When a (0001)-oriented surface of ScHf3Co8 intermetallic (space group #160) is calculated with r2SCAN meta-GGA, the surface energy is 2.4 J m⁻².
We ran r2SCAN meta-GGA on the yttrium hafnium nitride Y5HfN5 (space group #12) and found that its V/N is 15 Å³ per atom.
We ran r2SCAN meta-GGA on the iron rhodium germanide Fe6RhGe (space group #123) and found that its spectral width of the hyperbolic region is 0.00 eV, its C* is 5, its L* value is 81, its color coordinate a* is 1, its CIE 1976 colour parameter b* is 5 and its smallest principal plasma frequency ħω_p is 5.02 eV.
We ran r2SCAN meta-GGA on a (101)-oriented surface of scandium hafnium nitride Sc2Hf3N4 (space group #12) and found that its vacuum work function is 2.9 eV.
We ran r2SCAN+U on the (02-21) surface of Zn2Fe3CrO8 (space group R-3m) (remark: may be polar) and found that its surface energy is 1.5 J m⁻².
When LaHfRh (space group P4/nmm) is calculated with r2SCAN meta-GGA, the theoretical density is 9.59 g/cm³, the energy above the lowest-energy combination of other phases is -3 meV per atom and the electronic DOS g(EF) is 0.98 per eV per atom.
We ran r2SCAN+rVV10 on SrYCuTe3 (space group Cmcm) and found that its theoretical density is 5.87 g/cm³, its energy above the lowest-energy combination of other phases is -18 meV per atom and its atomization energy per atom is 4.41 eV atom⁻¹.
When the zirconium sulfide Zr3S4 (space group #65) is calculated with r2SCAN meta-GGA, the V/N is 20 Å³ per atom.
When the titanium tungsten carbide Ti4WC5 (space group #166) is calculated with r2SCAN meta-GGA, the r2SCAN superconducting gap anisotropy on the Fermi surface is 108 %, the intrinsic coherence length ξ0 from r²SCAN is 137 nm, the London magnetic penetration depth of the defect-free crystal from r2SCAN is 62 nm, the λ⟨ω²⟩ (r2SCAN) is 1016 meV² and the logarithmic average phonon frequency ω_log is 23.8 meV.
We ran r2SCAN meta-GGA on a (10-14)-oriented surface of Y2PS (space group #166) and found that its vacuum work function is 2.7 eV.
We ran r2SCAN, from the optical spectrum on ZrMn6GaSn5 intermetallic (space group #187) and found that its free-carrier plasma energy is 1.75 eV.
We ran r2SCAN meta-GGA on Ga2Si2O7 (space group #14) and found that its highest principal lattice thermal conductivity (LTC) at 300 K from an r2SCAN phonon BTE calculation is 11.54 W/mK.
We ran isotropic Eliashberg theory in r2SCAN on Sc3O2N (space group #71) and found that its isotropic Eliashberg Tc (r2SCAN) is 1.2 K.
When GaAlAsP (space group #160) is calculated with derived from AMSET without the carriers' screening of phonons (r2SCAN's bands fitted to HSE06's, with spin-orbit coupling), and from the phonons' Boltzmann equation (r2SCAN+rVV10), the ZT_max (p-type, T = 600 K, κph scaled from 300 K) is 0.073.
When a (100)-oriented surface of magnesium nickel tantalum oxide Mg2NiTa2O8 (space group #15) is calculated with r2SCAN+U, the surface energy is 1.1 J m⁻².
When Zr3MnOs2 intermetallic (space group #164) is calculated with r2SCAN meta-GGA, the shear modulus is 62 GPa and the E-modulus is 165 GPa.